Simulation summary

crystal; symmetry; case; functional; remark; log10 of the fluorine solubility (atoms per host atom) at 100 °C; log10 of the fluorine solubility (atoms per host atom) at 400 °C; log10 of the fluorine solubility (atoms per host atom) at 800 °C
AlNi; Pm-3m; F(i), under 1 bar each of HF and H2, if no compound forms; DFT-r2SCAN; not checked against measurements; -42.9; -25.4; -17.3